Simulation summary

reaction Rh(CH2CHCHCH2)(Cp)* + H* → Rh(CH2CHCHCH2)* + CpH* on Rh(211) by r²SCAN+rVV10//rev-vdW-DF2 (remark: this method puts whole depositions too far uphill; the slab's lower magnetic state isn't used) => ΔE of reaction with adsorbates at infinite separation -0.81 eV